Within r2SCAN, a substrate-free layer, 3.09 nm thick, parallel to the (101) plane of Al3Os2 (I4/mmm) (51-atomic-layer slab with two Al-terminated surfaces, each cleaved 0.59 Å above the underlying Al layer) (remark: magnetic here, unlike the bulk, perhaps spuriously; functionals differ widely on its moments) is found to have a max. site magnetic moment of 0.37 Bohr magnetons, a minimum local magnetic moment (negative if antiparallel to the largest) of 0.00 Bohr magnetons and a net magnetic moment per 51-atom cell (sum of atomic moments) of 0.88 Bohr magnetons.

Within r2SCAN, a substrate-free layer, 0.68 nm thick, parallel to the (11-20) plane of ruthenium (P6_3/mmc) (thickness: 5 atomic layers, adsorbate: N (ordered, top side only), coverage: 5 atoms/nm²) (remark: magnetic here, unlike the bulk, perhaps spuriously; functionals differ widely on its moments) is found to have a max. site magnetic moment of 1.05 Bohr magnetons, a minimum local magnetic moment (negative if antiparallel to the largest) of -0.16 Bohr magnetons and a net magnetic moment per 11-atom cell (sum of atomic moments) of 1.89 Bohr magnetons.

Within RPBE on rescaled r²SCAN geometries, an unsupported nanowire of diameter 0.78 nm with its axis along [110], made of AlSc (Pm-3m) (12 atoms per unit cell, composition Al6Sc6) is found to have a max. site magnetic moment of 0.35 Bohr magnetons, a minimum local magnetic moment (negative if antiparallel to the largest) of -0.04 Bohr magnetons and a net magnetic moment per 12-atom cell (sum of atomic moments) of 0.70 Bohr magnetons.

Cleavage fracture on (001) planes in niobium phosphide (I4_1md) (NbAs prototype, cleavage through the 1.91 Å interlayer gap, complementary Nb and P terminations) was studied in r2SCAN (remark: r2SCAN probably overstates the clean faces' magnetism), where its largest local moment μ_max for a cleavage gap opened by 1.4 Å without relaxation equals 0.50 Bohr magnetons, its largest local moment μ_max for a cleavage gap opened by 1.9 Å without relaxation equals 0.69 Bohr magnetons, its largest local moment μ_max for a cleavage gap opened by 2.6 Å without relaxation equals 0.83 Bohr magnetons, its largest local moment μ_max for a cleavage gap opened by 3.6 Å without relaxation equals 0.85 Bohr magnetons and its largest local moment μ_max in the unrelaxed, widely separated halves equals 0.83 Bohr magnetons.

A free-standing 0.49 nm diameter [001] nanowire of Cu3Al (Pmmn) (with the a axis shorter than b, 7 atoms per repeat, as Al2Cu5) was studied in r2SCAN (remark: partly reconstructed from the ideal cut; magnetic here, unlike the bulk, perhaps spuriously; another spin state competes), where its max. site magnetic moment equals 0.05 Bohr magnetons, its minimum local magnetic moment (negative if antiparallel to the largest) equals 0.01 Bohr magnetons and its net magnetic moment per 7-atom cell (sum of atomic moments) equals 0.26 Bohr magnetons.

Within r2SCAN, cleavage fracture on (100) planes in boron nitride (F-43m) (fracture surfaces ending in B and N layers respectively, originally 0.90 Å apart) is found to have a largest local moment μ_max for a cleavage gap opened by 0.8 Å without relaxation of 0.22 Bohr magnetons, a largest local moment μ_max for a cleavage gap opened by 1.05 Å without relaxation of 0.33 Bohr magnetons, a largest local moment μ_max for a cleavage gap opened by 1.4 Å without relaxation of 0.25 Bohr magnetons, a largest local moment μ_max for a cleavage gap opened by 1.9 Å without relaxation of 0.33 Bohr magnetons, a largest local moment μ_max for a cleavage gap opened by 2.6 Å without relaxation of 0.25 Bohr magnetons and a largest local moment μ_max for a cleavage gap opened by 3.6 Å without relaxation of 0.24 Bohr magnetons.

Within PBEsol on rescaled r²SCAN geometries, a free-standing 0.59 nm diameter [001] nanowire of W2N (I41/amd) (18 atoms per repeat, as W12N6) (remark: functionals differ widely on its moments) is found to have a max. site magnetic moment of 0.00 Bohr magnetons.

Cleavage fracture on (0001) planes in aluminum nitride (P6_3mc) (w-structure, fracture between planes separated by 1.90 Å, exposing Al on one side and N on the opposite side) was studied in r2SCAN, where its largest local moment μ_max for a cleavage gap opened by 1.9 Å without relaxation equals 0.30 Bohr magnetons, its largest local moment μ_max for a cleavage gap opened by 2.6 Å without relaxation equals 0.38 Bohr magnetons and its largest local moment μ_max for a cleavage gap opened by 3.6 Å without relaxation equals 0.40 Bohr magnetons.

An unsupported nanowire of diameter 0.59 nm with its axis along [100], made of AlOs (Pm-3m) (6 atoms per unit cell, composition Al3Os3) was studied in PBEsol on rescaled r²SCAN geometries (remark: its moments gain little, and may vanish with more k-points), where its max. site magnetic moment equals 0.49 Bohr magnetons, its minimum local magnetic moment (negative if antiparallel to the largest) equals 0.00 Bohr magnetons and its net magnetic moment per 6-atom cell (sum of atomic moments) equals 1.01 Bohr magnetons.

Within r2SCAN, a free-standing 0.78 nm diameter [10-10] nanowire of Ti (P63/mmc) (14 atoms per repeat) (remark: partly reconstructed from the ideal cut; a lower magnetic state may have been missed; magnetic here, unlike the bulk, perhaps spuriously; functionals differ widely on its moments) is found to have a max. site magnetic moment of 0.68 Bohr magnetons, a minimum local magnetic moment (negative if antiparallel to the largest) of -0.54 Bohr magnetons and a net magnetic moment per 14-atom cell (sum of atomic moments) of 1.13 Bohr magnetons.

Within r²SCAN on rescaled PBEsol geometries, an unsupported nanowire of diameter 0.87 nm with its axis along [110], made of cobalt (Fm-3m) (14 atoms per unit cell) (remark: a lower magnetic state may have been missed) is found to have a max. site magnetic moment of 1.98 Bohr magnetons, a minimum local magnetic moment (negative if antiparallel to the largest) of 1.85 Bohr magnetons and a net magnetic moment per 14-atom cell (sum of atomic moments) of 26.70 Bohr magnetons.

Within RPBE on rescaled r²SCAN geometries, a free-standing 1.17 nm thick (111) film of HfN (Fm-3m) (9 atomic layers, both faces Hf-terminated) (remark: functionals differ widely on its moments) is found to have a max. site magnetic moment of 0.32 Bohr magnetons, a minimum local magnetic moment (negative if antiparallel to the largest) of -0.02 Bohr magnetons and a net magnetic moment per 9-atom cell (sum of atomic moments) of 0.64 Bohr magnetons.